| crystal | symmetry | system | functional | remark | C<sub>Q</sub>(¹⁷O) [MHz] | spin-up minus spin-down electron count in the atom's Voronoi cell [electrons] |
|---|---|---|---|---|---|---|
| alpha-quartz SiO2 | P3221 | S on O's site next to interstitial O, charge -1, spin 1/2, about C1 symmetry, nucleus: O with 2 Si at 1.61 to 1.62 Å, 2.8 Å from the atom with the most spin | r²SCAN on HSE06 geometries | this charge is never the stable one | -5.82 | 0.019 |
| monoclinic gallia | - | complex formed by beryllium on the gallium site and lithium on the gallium site, charge -2, spin 1/2, on the Ga site with 4 O at a mean 1.84 Å and the Ga site with 6 O at a mean 2.00 Å, about C1 symmetry, nucleus: O with 1 Be at 1.66 Å and 2 Ga at 1.93 Å, 2.6 Å from the atom with the most spin | r²SCAN on HSE06 geometries | - | 4.40 | 0.058 |
| theta-aluminium oxide | - | complex formed by hafnium on the aluminum site and an aluminum vacancy, charge +1, spin 3/2, on the Al site with 4 O at a mean 1.77 Å and the Al site with 4 O at a mean 1.77 Å, about Cs symmetry, nucleus: O with 1 Al at 1.81 Å and 1 Hf at 1.98 Å, 2.92 Å from the atom with the most spin | r²SCAN on HSE06 geometries | the ground state is unsure | -12.0 | 0.660 |
| baddeleyite (zirconium oxide) | - | complex formed by aluminum on the zirconium site and aluminum on the zirconium site, charge -1, spin 1/2, about C1 symmetry, nucleus: O with 1 Al at 1.92 Å and 1 Zr at 2.22 Å, with the most spin | r²SCAN on HSE06 geometries | this charge is never the stable one | -11.7 | 0.709 |
| HfO2 | Pca21 | La on Hf's site next to interstitial H, charge -1, spin 1/2, about C1 symmetry, nucleus: O with 4 Hf at 2.10 to 2.29 Å and 1 H at 2.22 Å, 2.22 Å from the atom with the most spin | r²SCAN on HSE06 geometries | this charge is never the stable one; the electron may be partly the host's own | -1.38 | 0.048 |
| hexagonal lanthanum(III) oxide | - | complex formed by germanium on the lanthanum site and the oxygen self-interstitial, charge 0, spin 1/2, about C1 symmetry, nucleus: O with 4 La at 2.31 to 2.62 Å, part of the defect, 5.65 Å from the atom with the most spin | r²SCAN on HSE06 geometries | this charge is never the stable one | -1.46 | 0.000 |
| hafnium zirconate | #7 | complex formed by aluminum on the zirconium site and titanium on the hafnium site, polar orthorhombic phase, Hf and Zr in alternate (001) planes, charge 0, spin 1/2, about C1 symmetry, nucleus: O with 1 Al at 1.97 Å, 1 Hf at 2.31 Å and 1 Zr at 2.46 Å, with the most spin | r²SCAN on HSE06 geometries | a lower, rearranged state exists | -12.2 | 0.767 |
| rutile titanium(IV) oxide | #136 | mercury on the titanium site, charge -1, spin 1/2, about Ci symmetry, nucleus: O with 2 Ti at 1.93 to 1.94 Å and 1 Hg at 2.13 Å, 2.13 Å from the atom with the most spin, mean of 2 alike | r²SCAN on HSE06 geometries | this charge is never the stable one | -6.33 | 0.209 |